Simulation summary

Crystal & Symmetry & Theory & Remark & net magnetic moment μ [μB per atom] \\
\hline
Mg2Mn & P4/nmm & r2SCAN meta-GGA & - & 0.00 \\
YPd$_3$Bi$_3$ & #25 & r²SCAN+rVV10 & - & 0.00 \\
Ga2MoO6 & Pbcn & r²SCAN+rVV10 & - & 0.00 \\
ZrGe$_3$ & #51 & r2SCAN meta-GGA & - & 0.00 \\
Fe$_3$OF$_7$ & #10 & r²SCAN+U & - & 0.00 \\
FeOBr (iron oxybromide) & #59 & r²SCAN+U+rVV10 & - & 0.00 \\
TiTa$_7$Fe$_4$Ir$_6$Sn$_8$ & #113 & r2SCAN meta-GGA & - & 0.00 \\
Li$_2$CdGeSe$_4$ & #31 & r²SCAN+rVV10 & - & 0.00 \\
FeGeS2 & Pnma & r²SCAN+rVV10 & - & 0.00 \\
V$_3$BO$_6$ & #62 & r²SCAN+U & - & 0.60 \\
LuIrB$_4$ & #55 & r2SCAN meta-GGA & - & 0.00 \\
Na$_{12}$Co$_5$Sn$_{31}$ & #5 & r2SCAN meta-GGA & the magnetic order is undecided & 0.03 \\
Mn$_2$Ir & #123 & r2SCAN meta-GGA & the magnetic order is undecided & 0.07 \\
RuTaO$_5$ & #55 & r2SCAN meta-GGA & - & 0.00 \\
Mn$_7$C & #148 & r2SCAN meta-GGA & - & 0.00 \\
HgInSbTe & #160 & r²SCAN+rVV10 & - & 0.00 \\